RPBE//r2SCAN+rVV10 run on bare Mo(110), FC6H4NH2 adsorbed, 1.12 nm² cell (remark: not checked against measurements) finished: adsorption energy for molecular (undissociated) adsorption, negative if favorable = -1.08 eV
r2SCAN-D4//ωB97X-D3(BJ) run on gaseous Mo(CO)4(PH3), name: tetracarbonyl(phosphine)molybdenum (remark: not checked against measurements) finished: vertical IE = 8.05 eV, ionization energy (adiabatic) = 7.86 eV, electron affinity at the fixed neutral geometry = 1.47 eV, adiabatic electron affinity = 1.73 eV, E(neutral) − E(anion) at the anion's equilibrium geometry = 1.93 eV
HSE06 run on Si dangling bond (backed by one Ge, one O and one Si) with added SH near the interface of HfO2/SiO2 on Si0.75Ge0.25(001) strained to Si, 0.6 Å into the Si0.75Ge0.25 from interface 1, the upper (001) face of Si0.75Ge0.25 against SiO2 (remark: one site in one model) finished: net magnetic moment (spin only) in charge state 0 = 0.00 Bohr magnetons
HSE06 ΔSCF on r2SCAN+rVV10 geometries run on hydroxylated α-Al₂O₃(0001) (15.3 bridging OH/nm²), C atom (in C2H5Al; bonded to 2 H, C and Al) of the adsorbed product of the step O-H* + O-AlEt2* → (O)2AlEt* + C2H6 (earlier: AlEt3 monomer binds at O-H and loses Et as C2H6), coverage 0.73 per nm² (remark: its lab check passed, but had no case like this; the product may have lower forms) finished: C 1s core ionization energy (relative to the vacuum level of the surface with no adsorbate, calibrated using one experimental peak) = 288.17 eV
r²SCAN run on monoclinic HfO₂, Mo at an interstitial site, in its lowest form at each charge (remark: not checked against measurements) finished: (2+/+) defect level above the top of the valence band = 2.81 eV, pressure coefficient of the (+2/+1) transition level relative to the valence band maximum = 56 meV/GPa, ∂(E_CBM − ε(+2/+1))/∂P = -51 meV/GPa
optB88-vdW//rev-vdW-DF2 run on O adsorbed on the Ni/Si-terminated NiSi(111) surface with 13.0 preadsorbed Si atoms per nm², 1.16 nm² cell (remark: the same calculation in rev-vdW-DF2 missed its lab check on clean surfaces) finished: formation energy relative to H₂O(g) and H₂(g) = -1.51 eV, weakening of adsorption relative to the clean surface (positive if weaker) = -0.11 eV
harmonic transition-state theory on r2SCAN+rVV10//rev-vdW-DF2 run on loss of a C atom from CNH* to the Si-terminated CoSi₂(111) surface, leaving NH* + C* (remark: the same calculation in rev-vdW-DF2 missed its lab check on barriers; the surface itself rearranges) finished: log10 of the rate constant of the forward reaction in s⁻¹ at 200 °C = -6.4, log10 of the rate constant of the forward reaction in s⁻¹ at 300 °C = -3.4, log10 of the rate constant of the forward reaction in s⁻¹ at 400 °C = -1.3, lg(k_rev/s⁻¹) at 300 °C, site-normalised, unit coverages = 8.7
PBEsol ΔSCF on r2SCAN+rVV10 geometries run on bare Co(0001), surface Co atom (bonded to 9 Co, and to C and O of the adsorbate; level with the adsorbate-free surface's top heavy atom; one of 3 alike) beside intact adsorbed Mo(CO)6, coverage 1.19 per nm² (remark: its lab check passed, but had no case like this; its calibration, in a metal, may not carry over; at best metastable, as a reacted form is lower; about the mean of a spin-split line) finished: Co 2p3/2 core-level binding energy relative to E_F (calibrated against one experimental peak) = 778.27 eV
HSE06-D3(BJ)//r2SCAN+rVV10 run on (101) face of α-cristobalite (SiO₂) bearing 4.9 single silanols (≡Si–OH) per square nanometre, reaction O-H* + SiH3(NiPr2) → O-SiH2(NiPr2)* + H2 (first ligand exchange), 1.63 nm² cell finished: post-reaction slab LUMO (vs. vacuum, any volatile product removed) = -0.89 eV
B3LYP-D4/C-PCM with no outer waters run on aqueous [TaOCl(OH)3(H2O)]⁻, distorted octahedral, singlet finished: Ta–Cl bond length = 2.754 Å, Ta–O(oxido) bond length = 1.773 Å, minimum Ta–OH bond distance = 1.964 Å, largest Ta–O(hydroxido) bond distance = 1.990 Å, tantalum–water bond length = 2.288 Å
HSE06 on r2SCAN geometries run on amorphous mixed oxide of indium, gallium and zinc in the atomic proportions 4:1:1, O atom (bonded to 2 In, 1 Ga and 1 Zn at 1.87 to 2.25 Å), defect-free, quenched sample 1 (remark: such values missed their lab check; a learned potential made the glass) finished: NQCC C_Q for ¹⁷O = -1.60 MHz
ωB97X-D3(BJ) run on gas-phase encounter complex of MoO₂Cl₂ and C₆H₅OH leading to MoO₂(OC₆H₅)Cl and HCl, singlet; second reactant: a molecular model of a phenolic hydroxyl; surface modeled: an oxidised carbon mask, or a resist finished: entropy relative to the separated reactants at 298 K and 1 bar = -162.9 J/(mol K), Σq_Hirshfeld (atoms of reactant 1) = -0.12 e